DFT results

## ordered HgSe₀.₅Te₀.₅ in R3̄m, No. 166
DFT (PBE) results
density of states within about 0.2 eV of the Fermi level: 0.604 states/eV per atom
mean Fermi velocity: 6.068 10⁵ m/s

## RhCu₂Al₃ in Fmm2, No. 42, under 10 GPa pressure
RPBE results
density of states within about 0.2 eV of the Fermi level: 0.267 states/eV per atom

## B2 RuSi, in the unit cell of RuAl
revPBE results
density of states within about 0.2 eV of the Fermi level: 0.158 states/eV per atom

## FeBr₂, 2D sheet
WC results
density of states within about 0.2 eV of the Fermi level: 0.959 states/eV per atom
spin polarisation near the Fermi level: -100 %
largest spin moment on one atom: 3.486 μB

## Au3Sn in P-6m2, at 7.5 GPa
DFT-LDA results
density of states within about 0.2 eV of the Fermi level: 0.307 states/eV per atom
mean Fermi velocity: 11.47 10⁵ m/s

## Hf₂TiC₃ in P3̄m1, No. 164, +1.5% equibiaxial strain in (0001)
LAK results
density of states within about 0.2 eV of the Fermi level: 0.121 states/eV per atom

## TaN in P6₃/mmc, No. 194, in the unit cell of HfN
DFT (PBEsol) results
density of states within about 0.2 eV of the Fermi level: 0.263 states/eV per atom

## Pb₂BiNbO₆ in P4/mmm, No. 123
LAK results
density of states within about 0.2 eV of the Fermi level: 0.176 states/eV per atom

## ordered Hf₀.₅Ti₀.₅Te₂ in Cmmm, No. 65
DFT (PBEsol) results
density of states within about 0.2 eV of the Fermi level: 0.343 states/eV per atom

## As₂CoNiO₆ in P4mm, No. 99
DFT (PBEsol) results
density of states within about 0.2 eV of the Fermi level: 0.431 states/eV per atom
spin polarisation near the Fermi level: -37.78 %
largest spin moment on one atom: 0.571 μB

## Si2CSn in Pmm2, at 10 GPa
DFT (PBE) results
density of states within about 0.2 eV of the Fermi level: 0.226 states/eV per atom
mean Fermi velocity: 9.064 10⁵ m/s

## LaNi₃B₂ in P6/mmm, No. 191
DFT-LDA results
density of states within about 0.2 eV of the Fermi level: 0.739 states/eV per atom